Relaxed structures from a DFT study of a free-standing 2.15 nm diameter [111] nanowire of Al3Sc (Pm-3m); 151 atoms per repeat

They can include metastable forms, forms that only their symmetry keeps from distorting, and reference structures, such as a clean host or a free molecule. Many lattices were held, and may come from another functional.

A wire (113 Al and 38 Sc atoms), relaxed in PBEsol:
151
Lattice="7.0782 0 0 0 31.8 0 0 -15.9 27.5396" pbc="T F F"
Sc 0.01 7.194 3.699
Al 4.695 8.813 3.691
Al 2.261 5.491 3.753
Sc 2.329 10.423 3.791
Al 7.002 4.641 5.048
Al 4.704 6.254 4.986
Al 2.387 7.942 5.092
Al 7.021 9.646 5.074
Al 4.72 11.306 5.112
Al 2.31 3.018 5.239
Al 2.528 12.914 5.171
Al 4.696 3.754 6.478
Sc 0.045 12.121 6.546
Al 4.72 13.77 6.534
Al 2.321 0.681 6.625
Sc 7.046 2.189 6.578
Al 7.074 7.113 6.558
Sc 4.706 8.754 6.644
Al 2.38 10.462 6.595
Sc 2.329 15.356 6.639
Sc 2.377 5.486 6.657
Al 4.686 1.148 7.857
Al 7.001 -0.227 8.046
Al 7.061 4.626 8.006
Al 4.741 6.253 7.974
Al 2.354 7.959 8.014
Al 7.074 9.619 8.003
Al 4.718 11.289 7.987
Al 2.38 12.907 8.007
Al 7.021 14.633 7.953
Al 4.695 16.247 7.983
Al 2.335 3.011 8.051
Al 7.074 12.109 9.441
Al 2.387 15.47 9.438
Sc 0.01 17.05 9.389
Al 4.797 -1.095 9.55
Sc 2.36 0.515 9.477
Al 7.061 2.12 9.457
Sc 4.719 3.784 9.455
Al 2.364 5.467 9.476
Sc 7.074 7.115 9.456
Al 4.725 8.783 9.465
Sc 2.355 10.43 9.475
Sc 4.706 13.72 9.511
Al 0.033 -0.571 10.835
Al 4.704 16.405 10.847
Al 4.737 1.3 10.877
Al 2.359 2.971 10.895
Al 7.069 4.636 10.898
Al 4.723 6.284 10.894
Al 2.357 7.949 10.902
Al 7.072 9.611 10.893
Al 4.725 11.261 10.897
Al 2.354 12.93 10.884
Al 7.074 14.614 10.889
Al 2.261 17.854 10.891
Al 2.398 -1.872 11.047
Sc 0 2.13 12.32
Al 4.729 3.805 12.335
Sc 2.36 5.457 12.33
Al 7.072 7.112 12.338
Sc 4.719 8.778 12.336
Al 2.357 10.434 12.337
Sc 7.074 12.103 12.337
Al 4.741 13.817 12.342
Sc 2.377 15.342 12.347
Al 7.002 17.158 12.275
Sc 4.752 -1.159 12.376
Al 2.384 0.528 12.352
Al 2.409 -1.904 13.764
Al 0.023 -0.462 13.782
Al 4.737 1.296 13.774
Al 2.355 2.99 13.767
Al 7.074 4.627 13.765
Al 4.726 6.291 13.76
Al 2.359 7.95 13.77
Al 7.072 9.609 13.779
Al 4.723 11.273 13.775
Al 2.364 12.91 13.773
Al 7.061 14.604 13.766
Al 4.696 16.362 13.758
Al 2.31 17.804 13.776
Sc 2.342 0.558 15.193
Al 7.056 2.083 15.198
Sc 4.723 3.797 15.203
Al 2.362 5.466 15.203
Sc -0.001 7.122 15.204
Al 4.726 8.788 15.202
Sc 2.36 10.443 15.209
Al 7.069 12.095 15.204
Sc 4.719 13.77 15.22
Al 2.335 15.372 15.188
Sc 7.046 17.059 15.163
Al 4.795 -1.258 15.265
Al 2.321 17.772 16.492
Al 2.458 -1.954 16.648
Al 7.072 4.639 16.643
Al 4.725 6.289 16.646
Al 2.362 7.951 16.637
Al 7.074 9.616 16.645
Al 4.729 11.264 16.642
Al 2.359 12.929 16.645
Al 0.015 -0.505 16.693
Al 4.723 1.286 16.651
Al 2.365 2.97 16.655
Al 7.061 14.6 16.663
Al 4.686 16.471 16.704
Sc 0.012 2.18 18.029
Al 7.001 16.995 17.99
Al 2.332 0.43 18.102
Al 4.723 3.791 18.099
Sc 2.365 5.47 18.065
Al 7.072 7.117 18.074
Sc 4.723 8.785 18.083
Al 2.355 10.433 18.064
Sc 0 12.116 18.085
Al 4.737 13.78 18.082
Sc 2.36 15.385 18.063
Sc 4.708 -1.15 18.151
Al 2.339 2.993 19.533
Al 4.723 6.281 19.536
Al 2.365 7.941 19.525
Al 4.737 11.274 19.534
Al 2.384 12.889 19.488
Al 4.797 16.128 19.493
Al 0.024 -0.347 19.557
Al 4.776 1.267 19.587
Al 0 4.611 19.553
Al 7.056 9.647 19.565
Al 0.033 14.752 19.682
Sc 2.39 0.544 20.901
Al 2.339 5.438 20.945
Sc 0.012 7.146 20.896
Sc 2.342 10.414 20.883
Al 2.398 15.219 20.915
Al 7.077 2.13 21.005
Sc 4.674 3.779 20.994
Al 4.723 8.787 20.982
Sc 4.752 13.711 20.961
Al 0.023 12.146 21.061
Al 2.409 12.882 22.3
Al 2.191 2.986 22.368
Al 7.077 4.594 22.428
Al 2.332 7.958 22.448
Al 4.776 6.254 22.466
Al 4.795 11.259 22.491
Al 0.015 9.646 22.553
Sc 2.39 5.477 23.749
Al 0.024 7.087 23.849
Sc 4.708 8.706 23.841
Al 2.458 10.409 23.786

A wire (113 Al and 38 Sc atoms), relaxed in r2SCAN:
151
Lattice="7.0782 0 0 0 31.8 0 0 -15.9 27.5396" pbc="T F F"
Sc 7.063 7.205 3.647
Al 2.218 5.48 3.725
Al 4.688 8.854 3.659
Sc 2.312 10.453 3.746
Al 4.674 6.266 4.949
Al 6.974 4.659 5.038
Al 2.374 7.949 5.047
Al 7.009 9.654 5.048
Al 4.713 11.319 5.1
Al 2.554 12.936 5.133
Al 2.294 3.027 5.221
Al 4.673 3.766 6.462
Al 7.06 7.125 6.532
Sc 0.051 12.144 6.506
Al 4.713 13.774 6.517
Al 2.317 0.695 6.596
Sc 7.019 2.181 6.551
Sc 2.355 5.497 6.634
Sc 4.695 8.761 6.616
Al 2.381 10.483 6.569
Sc 2.312 15.38 6.59
Al 4.673 1.126 7.849
Al 7.009 14.651 7.933
Al 4.688 16.254 7.931
Al 6.981 -0.232 8.03
Al 2.319 3.011 8.034
Al 7.048 4.629 7.992
Al 4.729 6.257 7.957
Al 2.342 7.971 7.996
Al 7.067 9.632 7.984
Al 4.717 11.3 7.967
Al 2.381 12.919 7.975
Al 7.058 2.11 9.447
Sc 4.713 3.777 9.441
Sc 7.067 7.118 9.443
Al 7.067 12.12 9.42
Al 2.374 15.505 9.41
Sc 7.063 17.089 9.354
Sc 2.359 0.494 9.465
Al 2.356 5.465 9.465
Al 4.72 8.791 9.452
Sc 2.349 10.44 9.457
Sc 4.695 13.74 9.49
Al 4.816 -1.111 9.554
Al 0.046 -0.59 10.821
Al 4.674 16.431 10.818
Al 4.738 1.286 10.874
Al 2.359 2.96 10.889
Al 7.064 4.63 10.893
Al 4.719 6.28 10.888
Al 2.352 7.953 10.894
Al 7.068 9.616 10.884
Al 4.72 11.269 10.882
Al 2.342 12.94 10.865
Al 7.06 14.63 10.865
Al 2.218 17.884 10.886
Al 2.402 -1.891 11.073
Sc 0.005 2.115 12.321
Al 4.732 3.798 12.333
Sc 2.359 5.451 12.327
Al 7.069 7.111 12.335
Sc 4.718 8.781 12.33
Al 2.352 10.439 12.329
Sc 7.067 12.113 12.327
Al 4.729 13.831 12.33
Sc 2.355 15.356 12.326
Al 6.974 17.158 12.254
Sc 4.777 -1.186 12.383
Al 2.399 0.513 12.36
Al 4.673 16.37 13.739
Al 2.424 -1.915 13.78
Al 0.045 -0.47 13.8
Al 4.748 1.286 13.782
Al 2.362 2.979 13.771
Al 7.077 4.62 13.765
Al 4.728 6.288 13.76
Al 2.359 7.95 13.77
Al 7.069 9.612 13.779
Al 4.719 11.28 13.775
Al 2.356 12.921 13.769
Al 7.048 14.614 13.758
Al 2.294 17.815 13.759
Sc 2.363 0.544 15.213
Al 7.068 2.07 15.21
Sc 4.73 3.787 15.214
Al 2.366 5.461 15.21
Sc 0.001 7.119 15.21
Al 4.727 8.789 15.205
Sc 2.359 10.449 15.213
Al 7.064 12.102 15.207
Sc 4.713 13.785 15.219
Al 2.319 15.387 15.179
Sc 7.019 17.086 15.156
Al 4.822 -1.258 15.286
Al 2.317 17.791 16.466
Al 2.366 7.947 16.646
Al 4.732 11.27 16.647
Al 2.5 -1.984 16.654
Al 0.045 -0.531 16.722
Al 4.737 1.27 16.674
Al 2.377 2.96 16.675
Al 7.077 4.631 16.657
Al 4.728 6.284 16.656
Al 7.077 9.619 16.651
Al 2.359 12.94 16.651
Al 7.058 14.614 16.666
Al 4.672 16.49 16.719
Sc 0.026 2.16 18.049
Al 6.981 17.011 17.986
Al 2.346 0.395 18.13
Al 4.731 3.78 18.12
Sc 2.369 5.46 18.083
Al 7.077 7.109 18.088
Sc 4.73 8.781 18.097
Al 2.362 10.435 18.075
Sc 0.005 12.123 18.098
Al 4.738 13.79 18.093
Sc 2.359 15.406 18.074
Sc 4.734 -1.189 18.186
Al 2.377 7.929 19.544
Al 4.748 11.272 19.547
Al 2.399 12.889 19.506
Al 4.816 16.132 19.509
Al 0.032 -0.354 19.609
Al 4.79 1.249 19.606
Al 2.338 2.98 19.564
Al 0.002 4.599 19.573
Al 4.731 6.268 19.556
Al 7.068 9.643 19.582
Al 0.046 14.774 19.691
Sc 2.41 0.52 20.949
Sc 0.026 7.139 20.924
Sc 2.363 10.403 20.905
Al 2.402 15.206 20.944
Al 0.007 2.126 21.022
Sc 4.668 3.756 21.034
Al 2.338 5.417 20.971
Al 4.737 8.775 21.007
Sc 4.778 13.719 20.989
Al 0.045 12.134 21.077
Al 2.424 12.873 22.318
Al 2.166 2.963 22.407
Al 0.008 4.581 22.44
Al 4.79 6.246 22.491
Al 2.346 7.951 22.492
Al 4.822 11.241 22.502
Al 0.045 9.634 22.591
Sc 2.41 5.447 23.794
Al 2.5 10.419 23.815
Al 0.032 7.045 23.881
Sc 4.734 8.695 23.892
